Computed values

the transition state of the gas-phase protolysis Pt(MeCp)(CH3)3 + HI → Pt(MeCp)(CH3)2I + CH4 (step 2 of 2 along the singlet reaction coordinate) was studied in ωB97X-D3(BJ), where its unsigned imaginary frequency ν_i equals 72 cm⁻¹, its r_Pt–H (extra reactant–reactant bond) equals 1.98 Å, its Mayer bond order (MBO) of the additional Pt–H bond linking the reactants equals 0.18 and its Σq_Hirshfeld (atoms of reactant 1) equals 0.61 e.
Within r2SCAN ΔSCF on r2SCAN+rVV10 geometries, an N atom (bonded to 2 H, and to 2 Ir of the surface) of intact adsorbed NH2 on Ir(111), with a quarter layer of O in fcc hollows (2×2) (coverage 0.98 per nm²) (remark: not checked against measurements) is found to have an E_B(N 1s) + Φ(adsorbate-free surface) − E_B(N 1s of N bonded to 3 H in gas-phase NH₃) of -1.42 eV, a N 1s BE shift due to initial-state effects, relative to N with bonds to 3 H in NH₃ vapor, with the adsorbate-free surface's WF added of 3.40 eV and a screening contribution to the N 1s binding energy shift with respect to N bound to 3 H in gaseous NH₃, with the work function of the adsorbate-free surface added of -4.82 eV.
the dissociation of adsorbed CHOH into adsorbed HCO and H on Cu(111) was studied in rev-vdW-DF2 (remark: this method missed its lab check), where its forward activation barrier from the adsorbed reactant equals 0.66 eV.
Within DFT (r2SCAN), an In atom (bonded to 5 O; 2.90 Å from the defect) at interstitial H (charge -1; as a hydroxyl; nearest metals Ga at 2.4 Å, In at 2.7 Å, In at 2.9 Å, Zn at 2.9 Å and In at 3.1 Å) in non-crystalline In–Ga–Zn oxide with [In]:[Ga]:[Zn] = 2:1:1 (remark: not checked against measurements; a learned potential made the glass; the structure isn't a minimum in HSE06; it may ionize in a larger cell; metals trap two of the electrons, and in HSE06 such forms are almost never as stable as charge +1; includes a lasting rearrangement of the glass; without the cell's charged background, about 0.2 eV higher per unit of positive charge; with the core hole its sign may differ) is found to have an initial-state In 1s core-level binding energy shift relative to the In average in the defect-free film of 0.15 eV and an In 1s BE shift (initial state only, same atom, defective minus pristine) of -0.05 eV.
Within a mean-field microkinetic model on RPBE//rev-vdW-DF2 (worse than guessing on published processes), NbSi₂ thermal ALD (substrate: Si-terminated NbSi₂(10-12), pulse 1: Nb(N(CH₃)₂)5, pulse 2: SiHCl₃, pulse 3: H₂) (doses: 10 Pa for 2 s then 100 Pa for 10 s then 100 Pa for 10 s, with 5 s purges) (remark: this model missed its lab check; growth from the precursor alone may be false; the model has no sink for the precursor's carbon, so any that stays limits growth; saturation is unsure, as dense layers rebuild the surface; no growth of NbSi2; that may be false, as this functional puts deposition too far uphill; not yet steady) is found to have a net areal density of Nb atoms added per cycle at 300 °C of 0.00 atoms/nm², a net areal density of Si atoms added per cycle at 300 °C of 0.0065 atoms/nm², a net areal density of Nb atoms added per cycle at 400 °C of 0.00 atoms/nm² and a net areal density of Si atoms added per cycle at 400 °C of 0.00 atoms/nm².
the gas-phase reaction HfCpCl3 + Si(NH2)3 → HfCpCl2 + SiCl(NH2)3 (second reactant: a molecular model of a K centre, which is a threefold Si with an unpaired electron; surface modeled: silicon nitride) was studied in ωB97M-V//ωB97X-D3(BJ) (remark: another of the model's groups binds in the highest saddle, which may lie too low), where its Eckart tunnelling factor κ at 100 °C for the highest TS equals 1, its Eckart tunnelling factor κ at 200 °C for the highest TS equals 1, its Eckart tunnelling factor κ at 300 °C for the highest TS equals 1 and its Eckart tunnelling factor κ at 400 °C for the highest TS equals 1.
Within r2SCAN+rVV10, wurtzite-structure AlN containing 16.7 at.% magnesium and 16.7 at.% hafnium relative to total cations (single-domain (0001) epitaxial film, +2% biaxial strain, alloy modeled by one Al₃₂Mg₈Hf₈N₄₈ SQS) is found to have a clamped-ion piezoelectric stress constant e33 of -0.31 C/m2, an ion-relaxation contribution to e33 of 3.41 C/m2 and a frozen-ion elastic constant C33 of 367 GPa.
The reaction Al-O + HF → Al-F + H-O of one molecule with one Al-O bond in glassy Al₂O₃ (for one 1.85 Å Al–O bond chosen for its low-energy transition state, attacked Al coordinated by 5 O, leaving O by 3 Al, Al–O–Al angles 92° and 145° to that bond) was studied in r2SCAN on r2SCAN+rVV10 geometries (remark: the same calculation in r2SCAN+rVV10 missed its lab check on reaction energies; a learned potential made the glass; the search is unsure in glasses with a metal; the attacked bond doesn't fully break), where its ΔE_r with respect to the isolated gas molecule and the empty glass host (exothermic if < 0) equals -0.48 eV.